Calculated properties

B_Al in cubic MgTiIrAl (#216) was studied in r2SCAN with HSE06 band edges, where its zero-phonon line (ZPL) for hole capture at q = -1 equals 1.11 eV, its relaxation energy for hole capture in charge state -1 equals 0.33 eV, its avg. phonon energy (h⁺ capture at q = -1) equals 19 meV, its lower bound on the Huang–Rhys factor S for hole capture in charge state -1 equals 17.8, its classical barrier height E_b for nonradiative h⁺ capture at q = -1 equals 0.46 eV and its PL band maximum ħω_max for radiative capture of a VBM hole in charge state -1 equals 0.78 eV.